Task: estimate the DFT-HSE06 result for Ti4PtAl5 [P4/mmm].
Answer: electronic density of states near the Fermi level (within about 0.2 eV) 0.402 states/eV per atom

Task: estimate the DFT-PBEsol result for Nb2ZnAl3 [R-3m].
Answer: electronic density of states near the Fermi level (within about 0.2 eV) 0.288 states/eV per atom, shear modulus (VRH average) 111.5 GPa, Young's modulus E in the Hill approximation 269.1 GPa, elastic tensor component C11 295.9 GPa, elastic tensor component C12 77.77 GPa and elastic tensor component C13 76.33 GPa

Task: estimate the DFT-r2SCAN result for MnFe2PtPd2 [C2/m].
Answer: electronic density of states near the Fermi level (within about 0.2 eV) 0.580 states/eV per atom, spin polarization ratio near the Fermi energy -58.14 % and maximum spin magnetic moment on a single atom 4.039 μ_B

Task: estimate the DFT-PBEsol result for SnSi7C2 [Cm] (-1.6% (001) biaxial strain).
Answer: electronic density of states near the Fermi level (within about 0.2 eV) 0.090 states/eV per atom, energy difference ΔE with respect to the unstrained lattice 6.056 meV per atom and mean in-plane stress σ∥ (positive = tensile) -3.516 GPa